Crystal	Case	Functional	Remark	Reaction energy (electronic) [eV]	Δ_rG at 200 °C, p_i = 1 bar for every gas [eV]	Δ_rG at 300 °C, p_i = 1 bar for every gas [eV]	Δ_rG at 400 °C, p_i = 1 bar for every gas [eV]
the reaction MoCl5(g) + 5/4 CH3OH(g) → Mo(s) + 5/4 CO(g) + 5 HCl(g)	-	optB88-vdW//rev-vdW-DF2	this method missed its lab check, putting depositions too far uphill	2.88	-0.16	-0.68	-1.20
reaction 1/2 [RuF5]2(g) + 5/2 CH3CH2OH(g) → Ru(s) + 5/2 CH3CHO(g) + 5 HF(g)	-	optB88-vdW//rev-vdW-DF2	this method missed its lab check, putting depositions too far uphill	-0.96	-4.46	-5.11	-5.76
reaction Rh(acac)3(g) + 15/2 H2(g) → Rh(s) + 6 CO(g) + 9 CH4(g)	acac: acetylacetonate	RPBE//rev-vdW-DF2	this method missed its lab check, putting depositions too far uphill	-3.34	-8.47	-9.61	-10.70
iridium deposition via IrH(PF3)4(g) + 9/2 N2O(g) → Ir(s) + 4 POF3(g) + 9/2 N2(g) + 1/2 H2O(g)	-	r2SCAN+rVV10//rev-vdW-DF2	this method missed its lab check, putting depositions too far uphill	-12.57	-15.11	-15.60	-16.08